First-principles data

With transition-state theory on HSE06-D3(BJ)//r²SCAN+rVV10, we obtain for the etch step (*O)2SiF2 + MeOH(g) → (*O)SiF2(OCH3) + *OH (MeOH breaking the Si-O back bond; once the site has reacted with 1 HF) on hydroxylated (101) face of α-cristobalite (SiO2) bearing 4.9 Q³ silanols per nm² (simulation cell of 1.63 nm²) (remark: r2SCAN+rVV10 missed its lab check on barriers; a higher saddle may lie on the way) a log10 of the rate of crossing the barrier in s⁻¹ (from the gas at 1 Torr, per free site, 250 °C) of -4.1, a log10 of the rate of crossing the barrier in s⁻¹ (from the gas at 1 Torr, per free site, 600 °C) of -2.0, a log10 of the rate constant of crossing the barrier in s⁻¹ (from the adsorbed state, 25 °C) of -9.1, a log10 of the rate constant of crossing the barrier in s⁻¹ (from the adsorbed state, 250 °C) of -0.3 and a log10 of the rate constant of crossing the barrier in s⁻¹ (from the adsorbed state, 600 °C) of 4.4.
With transition-state theory on r²SCAN+rVV10, we obtain for the etch step F2(g) → F (on a further Si) + F (on its neighbour Ge and a further Si), with the surface's Ge-Si parted (the first reaction of F2 near the Si-Ge back bond of (*Ge)(*Si)SiF2; once the site has reacted with 1 F2; Ge in place of one of the site's Si neighbours) on Si(100)-(2×1), with one F on each dimer atom (1.18 nm² cell) (remark: this method missed its lab check on barriers; another bond may react more easily; the saddle may be that of another motion) a log10 of the rate of crossing the barrier in s⁻¹ (from the gas at 1 Torr, per free site, 250 °C) of 4.6 and a log10 of the rate of crossing the barrier in s⁻¹ (from the gas at 1 Torr, per free site, 600 °C) of 4.4.